Simulation summary

interstitial oxygen near the interface between amorphous HfO2 and the underlying amorphous InGaZn4O7 (amorphous HfO2 layer, 1.2 Å away from interface 1, bonded to 2 oxygen when the charge is +2, and to 2 hafnium and 1 zinc when it is -2) was studied in HSE06 (remark: one site in one model; a metastable level; the glass itself may hold the carrier; its depth differs with its charge; this method missed its lab check), where its (+2/+1) charge transition level above the VBM of amorphous InGaZn4O7 equals 1.63 eV, its trap depth below the conduction band of amorphous InGaZn4O7, +2/+1 transition equals 0.84 eV, its (+2/+1) charge transition level above the VBM of amorphous HfO2 equals 1.37 eV and its trap depth below the conduction band of amorphous HfO2, +2/+1 transition equals 4.18 eV.